First-principles data

| formula | method | work of separation [J m⁻²] | shortest distance across the interface [Å] | interface dipole [eV] |
|---|---|---|---|---|
| monoclinic BiO2 (100) grown on hexagonal WSe2 (0001) | r²SCAN+rVV10 | 0.261 | 3.42 | 0.0400 |
| cubic SrF2 (111) grown on InSe (0001) (P63/mmc) | r²SCAN+rVV10 | 0.302 | 3.46 | 0.00682 |